film of cubic Pb(100) on monoclinic Sb₂AsS₂(201̄) by r²SCAN+rVV10 with HSE06 band edges (remark: this method failed a lab check: a barrier's change between two metals on one substrate) -> n-type Schottky barrier height 0.270 eV, p-type Schottky barrier height 0.336 eV
VGe2 on Ge(111) by r²SCAN with HSE06 band edges -> n-type Schottky barrier height 0.668 eV, p-type Schottky barrier height -0.0153 eV
P4/mmm TiAl(001) on Pnma GeS(100) by r²SCAN+rVV10 with HSE06 band edges (remark: this method failed a lab check: a barrier's change between two metals on one substrate) -> n-type Schottky barrier height 1.02 eV, p-type Schottky barrier height 0.669 eV
Sn(100) on HfO2(101) (tetragonal zirconia structure) by r²SCAN+rVV10 with HSE06 band edges -> n-type Schottky barrier height 2.04 eV
film of monoclinic NbTe₂(101̄) on cubic InAs(110) by r²SCAN+rVV10 with HSE06 band edges (remark: this method failed a lab check: a barrier's change between two metals on one substrate) -> n-type Schottky barrier height -0.248 eV, p-type Schottky barrier height 0.539 eV
film of hexagonal NbGe₂(101̄1) on tetragonal ZrO₂(001) by r²SCAN+rVV10 with HSE06 band edges (remark: this method failed a lab check: a barrier's change between two metals on one substrate) -> n-type Schottky barrier height 1.49 eV, p-type Schottky barrier height 4.20 eV
film of cubic Ca(110) on cubic YPtSb(110) by r²SCAN+rVV10 with HSE06 band edges (remark: this method failed a lab check: a barrier's change between two metals on one substrate) -> n-type Schottky barrier height 0.642 eV, p-type Schottky barrier height 0.000865 eV
film of cubic ZrRu(110) on rhombohedral KErS₂(101̄4), coincidence cell 2 by r²SCAN+rVV10 with HSE06 band edges (remark: this method failed a lab check: a barrier's change between two metals on one substrate; 4f levels left out) -> n-type Schottky barrier height 0.166 eV, p-type Schottky barrier height 3.03 eV
HfB2 on ZnSe(110) by r²SCAN with HSE06 band edges (remark: this method failed a lab check: a barrier's change between two contacts on one III–V crystal; this method failed a lab check: a barrier's change between two nitrides or other such compounds on Si or Ge) -> n-type Schottky barrier height 0.571 eV, p-type Schottky barrier height 1.72 eV
film of W(100) [Im3̄m] on orthorhombic InBr(010) by r²SCAN+rVV10 with HSE06 band edges (remark: this method failed a lab check: a barrier's change between two metals on one substrate) -> n-type Schottky barrier height -0.144 eV, p-type Schottky barrier height 1.45 eV
Al(001)/YOF(0001) by r²SCAN+rVV10 with HSE06 band edges -> n-type Schottky barrier height 2.29 eV
film of cubic ZrRu(100) on tetragonal WO₃(001) by r²SCAN+rVV10 with HSE06 band edges (remark: this method failed a lab check: a barrier's change between two metals on one substrate) -> n-type Schottky barrier height -0.962 eV, p-type Schottky barrier height 2.63 eV
P42/mnm Ti2N(110) on P21/c La2SiO5(100) by r²SCAN+rVV10 with HSE06 band edges (remark: this method failed a lab check: a barrier's change between two metals on one substrate) -> n-type Schottky barrier height 1.43 eV, p-type Schottky barrier height 4.81 eV
Ir(111)/NaCl(110) by r²SCAN+rVV10 with HSE06 band edges -> n-type Schottky barrier height 3.11 eV
Ta on CdSe(10-10) by r²SCAN with HSE06 band edges (remark: this method failed a lab check: a barrier's change between two contacts on one III–V crystal; this method failed a lab check: a barrier's change between two nitrides or other such compounds on Si or Ge) -> n-type Schottky barrier height -0.451 eV, p-type Schottky barrier height 1.87 eV
film of hexagonal RhTe(101̄1) on monoclinic Ag₂ZnSiS₄(010) by r²SCAN+rVV10 with HSE06 band edges (remark: this method failed a lab check: a barrier's change between two metals on one substrate) -> n-type Schottky barrier height 1.52 eV, p-type Schottky barrier height 1.46 eV